{"formula": "SrCa3Pt2", "sg": "Pmc21", "xc": "DFT-r2SCAN", "interband ε2 at 3 eV": 4.9, "interband ε2 at 5 eV": 6.5}
{"formula": "In5Ga2", "sg": "P4/mbm, #127", "xc": "DFT-r2SCAN", "interband ε2 at 3 eV": 3.8, "interband ε2 at 5 eV": 1.0}
{"formula": "Sc4RhCu3", "sg": "Pmmm, #47", "xc": "DFT-r2SCAN", "interband ε2 at 0.5 eV": 61, "interband ε2 at 0.75 eV": 24, "interband ε2 at 1 eV": 14, "interband ε2 at 1.25 eV": 9.6, "interband ε2 at 1.5 eV": 10, "interband ε2 at 2 eV": 7.6}
{"formula": "VFe4Sn", "sg": "F-43m, #216", "xc": "DFT-r2SCAN", "interband ε2 at 0.5 eV": 36, "interband ε2 at 0.75 eV": 44, "interband ε2 at 1 eV": 53, "interband ε2 at 1.25 eV": 52, "interband ε2 at 1.5 eV": 39, "interband ε2 at 2 eV": 25}
{"formula": "Pd7Bi", "sg": "Fm-3m", "xc": "DFT-r2SCAN", "interband ε2 at 3 eV": 14, "interband ε2 at 5 eV": 5.4}
{"formula": "TiNi4Ge", "sg": "C2/m, #12", "xc": "DFT-r2SCAN", "interband ε2 at 0.5 eV": 60, "interband ε2 at 0.75 eV": 46, "interband ε2 at 1 eV": 35, "interband ε2 at 1.25 eV": 28, "interband ε2 at 1.5 eV": 22, "interband ε2 at 2 eV": 21}
{"formula": "La2Ir2Ga3", "sg": "C2/m", "xc": "DFT-r2SCAN", "interband ε2 at 3 eV": 15, "interband ε2 at 5 eV": 8.6}
{"formula": "LaIr2B2N", "sg": "I4/mmm, #139", "xc": "DFT-r2SCAN", "interband ε2 at 3 eV": 16, "interband ε2 at 5 eV": 9.2}
{"formula": "Sr2Rh2Br", "sg": "P6_3/mmc, #194", "xc": "r2SCAN+rVV10", "interband ε2 at 0.5 eV": 13, "interband ε2 at 0.75 eV": 5.4, "interband ε2 at 1 eV": 3.1, "interband ε2 at 1.25 eV": 15, "interband ε2 at 1.5 eV": 14, "interband ε2 at 2 eV": 10}
{"formula": "Sc2PtS", "sg": "Cmcm, #63", "xc": "DFT-r2SCAN", "interband ε2 at 3 eV": 9.6, "interband ε2 at 5 eV": 7.7}
{"formula": "ordered Mg2RuGe0.5Si0.5", "sg": "P-6m2, #187", "xc": "DFT-r2SCAN", "interband ε2 at 3 eV": 8.6, "interband ε2 at 5 eV": 7.8}
{"formula": "MnCo5Ga2", "sg": "I4/mmm, #139", "xc": "DFT-r2SCAN", "interband ε2 at 3 eV": 14, "interband ε2 at 5 eV": 7.5}
{"formula": "Fe15Si", "sg": "Pm-3m, #221", "xc": "DFT-r2SCAN", "interband ε2 at 3 eV": 15, "interband ε2 at 5 eV": 6.1}
{"formula": "Mg6Zn5In", "sg": "P2/m, #10", "xc": "DFT-r2SCAN", "interband ε2 at 3 eV": 7.3, "interband ε2 at 5 eV": 1.2}
{"formula": "LaNi2Al3", "sg": "Cmcm, #63", "xc": "DFT-r2SCAN", "interband ε2 at 0.5 eV": 57, "interband ε2 at 0.75 eV": 45, "interband ε2 at 1 eV": 29, "interband ε2 at 1.25 eV": 26, "interband ε2 at 1.5 eV": 20, "interband ε2 at 2 eV": 18}
{"formula": "Mg6Ir5Zn", "sg": "Cmmm", "xc": "DFT-r2SCAN", "interband ε2 at 3 eV": 7.7, "interband ε2 at 5 eV": 5.8}
{"formula": "Zr3AuIn2", "sg": "P4/mmm, #123", "xc": "DFT-r2SCAN", "interband ε2 at 3 eV": 15, "interband ε2 at 5 eV": 12}
{"formula": "Rh2ZnB2", "sg": "I4/mmm, #139", "xc": "DFT-r2SCAN", "interband ε2 at 0.5 eV": 28, "interband ε2 at 0.75 eV": 24, "interband ε2 at 1 eV": 23, "interband ε2 at 1.25 eV": 14, "interband ε2 at 1.5 eV": 12, "interband ε2 at 2 eV": 13}
{"formula": "MgFeP", "sg": "P4/nmm", "xc": "DFT-r2SCAN", "interband ε2 at 3 eV": 12, "interband ε2 at 5 eV": 13}
{"formula": "Ag3SiS4", "sg": "Pmn2_1, #31", "xc": "DFT-r2SCAN", "interband ε2 at 3 eV": 0.72, "interband ε2 at 5 eV": 6.3}
{"formula": "ordered MgIn2.5Ga0.5", "sg": "Cmcm, #63", "xc": "DFT-r2SCAN", "interband ε2 at 3 eV": 6.0, "interband ε2 at 5 eV": 1.2}
{"formula": "Fe2Pd3Pt", "sg": "Cmmm, #65", "xc": "DFT-r2SCAN", "interband ε2 at 3 eV": 15, "interband ε2 at 5 eV": 5.4}
{"formula": "NbNi2Ir", "sg": "Pmmn, #59", "xc": "DFT-r2SCAN", "interband ε2 at 3 eV": 27, "interband ε2 at 5 eV": 9.3}
{"formula": "Tl3Ag2PaSe6", "sg": "C2/m, #12", "xc": "r2SCAN+rVV10", "interband ε2 at 0.5 eV": 17, "interband ε2 at 0.75 eV": 13, "interband ε2 at 1 eV": 9.4, "interband ε2 at 1.25 eV": 7.0, "interband ε2 at 1.5 eV": 6.7, "interband ε2 at 2 eV": 9.5}
{"formula": "CrFeCoAl", "sg": "F-43m", "xc": "DFT-r2SCAN", "interband ε2 at 3 eV": 14, "interband ε2 at 5 eV": 6.9}
{"formula": "V4C", "sg": "I4_1/amd, #141", "xc": "DFT-r2SCAN", "interband ε2 at 3 eV": 23, "interband ε2 at 5 eV": 8.9}
{"formula": "Sr3Zn4Al2", "sg": "C2/m", "xc": "DFT-r2SCAN", "interband ε2 at 3 eV": 6.8, "interband ε2 at 5 eV": 4.0}
{"formula": "CaCu2Si", "sg": "Cmcm", "xc": "DFT-r2SCAN", "interband ε2 at 3 eV": 9.9, "interband ε2 at 5 eV": 5.2}
{"formula": "Ba3Pt2Sn3", "sg": "Cmcm, #63", "xc": "DFT-r2SCAN", "interband ε2 at 0.5 eV": 42, "interband ε2 at 0.75 eV": 30, "interband ε2 at 1 eV": 24, "interband ε2 at 1.25 eV": 14, "interband ε2 at 1.5 eV": 14, "interband ε2 at 2 eV": 11}
{"formula": "Ca3Zn3Al", "sg": "C2/m", "xc": "DFT-r2SCAN", "interband ε2 at 0.5 eV": 90, "interband ε2 at 0.75 eV": 58, "interband ε2 at 1 eV": 33, "interband ε2 at 1.25 eV": 25, "interband ε2 at 1.5 eV": 20, "interband ε2 at 2 eV": 11}
{"formula": "TiRhPdGe", "sg": "I-4m2", "xc": "DFT-r2SCAN", "interband ε2 at 0.5 eV": 38, "interband ε2 at 0.75 eV": 35, "interband ε2 at 1 eV": 31, "interband ε2 at 1.25 eV": 25, "interband ε2 at 1.5 eV": 25, "interband ε2 at 2 eV": 22}
{"formula": "Ni9SiSb2", "sg": "P4/mmm, #123", "xc": "DFT-r2SCAN", "interband ε2 at 0.5 eV": 31, "interband ε2 at 0.75 eV": 25, "interband ε2 at 1 eV": 50, "interband ε2 at 1.25 eV": 49, "interband ε2 at 1.5 eV": 46, "interband ε2 at 2 eV": 21}